Sr2ScO3F (space group P4/nmm) by PBEsol → elastic constant C33 174.0 GPa, elastic constant C44 38.34 GPa, Poisson's ratio ν_H in the Hill approximation 0.301, longitudinal wave speed c_L in a polycrystal 6.039 km s⁻¹, polycrystalline shear wave velocity 3.224 km s⁻¹, Debye temperature (elastic) 435.9 K